First-principles data

Formula & Space group & Functional & Shear elastic modulus [GPa] & Young modulus [GPa] \\
\hline
Sr$_{2}$Ag$_{2}$SeSF$_{2}$ & P4mm, tetragonal & r2SCAN+rVV10 & 32 & 83 \\
CaGa$_{2}$SiO$_{6}$ & P2$_{1}$/c, monoclinic & DFT (r2SCAN) & 56 & 145 \\
Sc11Te16 & P2/m & r2SCAN+rVV10 & 30 & 73 \\
Ni$_{2}$Rh$_{3}$Pt$_{3}$ & Im-3m, cubic & DFT (r2SCAN) & 111 & 289 \\
Nd$_{3}$Ge$_{2}$Si$_{4}$N$_{11}$ & P4bm, tetragonal & DFT (r2SCAN) & 95 & 235 \\
Ba5Mo4O15 & P-3m1 & DFT (r2SCAN) & 68 & 173 \\
Mg$_{2}$CoGa$_{2}$ & I4/mmm, tetragonal & DFT (r2SCAN) & 26 & 70 \\
Zr$_{2}$TiGeO$_{8}$ & I-4, tetragonal & DFT (r2SCAN) & 53 & 148 \\
CuHgZnAlTe$_{4}$ & I-4, tetragonal & r2SCAN+rVV10 & 22 & 58 \\
Li$_{10}$Ba$_{5}$Ge$_{4}$SiO$_{20}$ & I-4, tetragonal & DFT (r2SCAN) & 35 & 91 \\
BaSrS$_{2}$ & R-3m, rhombohedral & r2SCAN+rVV10 & 30 & 76 \\
Y$_{3}$Pt$_{2}$Ge$_{3}$ & Cmcm, orthorhombic & DFT (r2SCAN) & 63 & 158 \\